| formula | space group | case | theory | remark | result |
|---|---|---|---|---|---|
| tetragonal NiAg2Zn3 | P4/mmm, tetragonal | - | BEEF-vdW | - | average DOS within approximately ±0.2 eV of the Fermi level 0.387 states/eV per atom |
| orthorhombic Ga3AlP4 | Pmm2, orthorhombic | - | HSE06 | doubtful: it includes the strain energy of another functional's geometry | ΔH_f -0.56 eV/atom |
| Ca3TaN3 | Cmcm | - | LDA | - | calculated smallest valence-to-conduction band gap at the same k-point 0.847 eV |
| TlIn4I2Br3 | Imm2 | - | HSE06 | - | cell volume per atom 40.2 Å^3/atom |
| tetragonal Ni2Al | I4/mmm, tetragonal | same cell size and shape as Pt2Al | PBEsol+DMFT | - | largest long-lived d-shell local moment in the paramagnetic state 0.155 Bohr magnetons; largest instantaneous d-electron local moment 1.016 Bohr magnetons; m*/m_band 1.785 |
| rhombohedral In4P3As | R-3m, rhombohedral | - | GGA-PBEsol | without LO-TO splitting | highest phonon wavenumber at q = 0 (without LO–TO splitting) 242 1/cm |
| tetragonal Pb3SnSeTe3 | P4/mmm, tetragonal | - | LDA | doubtful: it includes the strain energy of another functional's geometry | ΔH_f -0.34 eV/atom |
| orthorhombic CdPbPAs | I212121, orthorhombic | - | LDA | - | calculated band-gap energy 0.00 eV |
| rhombohedral Al6WO12 | R-3, rhombohedral | - | r²SCAN | doubtful | effective mass of electrons 6.51 m0 |
| rhombohedral LaPd2Sb | R-3m, rhombohedral | - | GGA-PBEsol | - | calculated band-gap energy 0.00 eV |
| tetragonal BaMg3La2 | P4/mmm, tetragonal | -1.5% uniaxial deformation along [110] | r²SCAN | - | cell volume per atom 34.4 Å^3/atom |
| tetragonal Ti2Ru2NiCuAl2 | P-4m2, tetragonal | - | HSE06 | - | average DOS within approximately ±0.2 eV of the Fermi level 0.485 states/eV per atom |
| tetragonal LiCa2PSe | P4/mmm, tetragonal | (001) in-plane biaxial strain of -3% | HSE06 | - | calculated smallest valence-to-conduction band gap at the same k-point 2.082 eV |
| monoclinic Fr2K3Cl5 | C2/m, monoclinic | - | DD-r2SCANH | - | calculated band-gap energy 8.00 eV |
| hexagonal NbNiCuAl | P63mc, hexagonal | - | r²SCAN | - | phonon contribution to the basal-plane electrical resistivity at room temperature 73.48 μΩ·cm; c-axis ρ_e-ph at room temperature 80.03 μΩ·cm; e-ph coupling constant 0.457; electron mean free path at room temperature 2.765 nm |
| orthorhombic IrInS | Pmn21, orthorhombic | - | r²SCAN | without LO-TO splitting | highest phonon wavenumber at q = 0 (without LO–TO splitting) 401 1/cm |
| orthorhombic Cd4MgSe4Te | Imm2, orthorhombic | - | GGA-PBEsol | - | ΔH_f -0.63 eV/atom |
| rhombohedral CdBe6S7 | R3m, rhombohedral | - | DD-RSH-CAM | - | calculated band-gap energy 3.15 eV |
| tetragonal TiNiPt5 | P4/mmm, tetragonal | - | BEEF-vdW | - | net magnetic moment μ 0.21 μB/atom |
| orthorhombic NbW | Cmmm, orthorhombic | - | PBEsol+DMFT | - | largest long-lived d-shell local moment in the paramagnetic state 0.075 Bohr magnetons; largest instantaneous d-electron local moment 1.711 Bohr magnetons; m*/m_band 1.046 |
| tetragonal Cs3Ag2Cl2Br3 | I4/mmm, tetragonal | -2% uniaxial deformation along [110] | CHGNet 0.3.0 (machine-learned potential) | - | cell volume per atom 38.6 Å^3/atom |
| tetragonal Cs2MgTiTe4 | I-42m, tetragonal | - | evGW@r2SCAN | - | calculated band-gap energy 3.64 eV |
| AlBP2 | P3m1 | +1% uniaxial strain along [1-100] | GGA-PBEsol | without LO-TO splitting | highest phonon wavenumber at q = 0 (without LO–TO splitting) 694 1/cm |
| rhombohedral aluminum carbide | - | (10-10) in-plane biaxial strain of -2% | r²SCAN | - | strain along the (10-10) plane normal 1.058 % |
| Sn2Mg2S3Se | Pmm2 | - | r2SCAN+SOC | - | cell volume per atom 28.8 Å^3/atom |
| hexagonal Zr3Ag3Cu2 | P-62m, hexagonal | - | PET-OMAD-S (machine-learned potential) | - | G_VRH 29.90 GPa; E_VRH 82.29 GPa; elastic modulus C11 178.8 GPa; elastic modulus C12 75.24 GPa; elastic modulus C13 110.4 GPa; elastic modulus C33 105.9 GPa |
| monoclinic ScSbSe3 | P21/m, monoclinic | - | PET-OMAD-S (machine-learned potential) | - | wavenumber of the lowest-lying optical phonon at the Brillouin zone centre (negative if imaginary) 44.31 1/cm |
| hexagonal CaCo3B2 | P6/mmm, hexagonal | - | r²SCAN | - | a 5.167 Å; lattice parameter c 2.739 Å; mass density 6.254 g/cm^3; avg. NN distance r_NN 2.144 Å |
| chalcopyrite copper gallium sulfide | I-42d, tetragonal | - | PET-OMat-S (machine-learned potential) | - | Γ-point frequency of the computational cell's topmost phonon branch 342.2 1/cm |
| Mg2CdHgSSe3 | Amm2 | - | HSE06 | - | avg. distance from Mg to its 4 NNs 2.550 Å |
| rhombohedral VInO3 | R-3, rhombohedral | - | CHGNet 0.3.0 (machine-learned potential) | - | elastic modulus C44 32.34 GPa; Hill-averaged Poisson ratio 0.382; longitudinal wave speed c_L in a polycrystal 5.477 km s⁻¹; shear sound speed (polycrystalline) 2.395 km s⁻¹; Debye temperature from elastic constants 351.3 K |
| Zn4SSe3 | P3m1 | -0.5% biaxial strain in the (0001) plane | PET-OMAD-S (machine-learned potential) | - | cell volume per atom 21.4 Å^3/atom |